DFT results

Crystal  Symmetry  Functional  Result
V2TiUO10  Fddd  r²SCAN  calculated E_g 2.09 eV
MoTaSe4  P-6m2  r²SCAN  current spin polarization P (majority minus minority) 0.0 %; smallest principal plasma frequency 0.60 eV; largest principal plasma frequency 2.40 eV; ρ_0λ 34.1 10⁻¹⁶ Ω m²; ρλ along the best axis 23.4 10⁻¹⁶ Ω m²; resistivity–mean free path product along the least favorable axis 376.7 10⁻¹⁶ Ω m²